DFT results

Compound & Method & Nearest Se neighbor distance in the transition-state geometry of the most favorable hop [Å] & Saddle-point height over the outermost atom of the clean surface, lowest-energy hopping path [Å] & Bader charge at the saddle point for the most favorable hop [e] & Absolute value of the Hirshfeld-projected spin moment on the adatom, easiest-hop TS [μ_B] \\
\hline
W_1 on monolayer MoSe$_2$ & r2SCAN+rVV10 & 2.62 & 2.04 & 0.39 & 4.72 \\